{"formula": "LiSb4Se4S4", "sg": "F-43m", "case": "element: Sb", "xc": "r2SCAN+rVV10, calibrated", "¹²¹Sb Mössbauer isomer shift [mm/s]": -5.14}
{"formula": "Rb2LiSbF6", "sg": "Fm-3m", "xc": "r2SCAN, calibrated", "¹²¹Sb Mössbauer isomer shift [mm/s]": -12.44}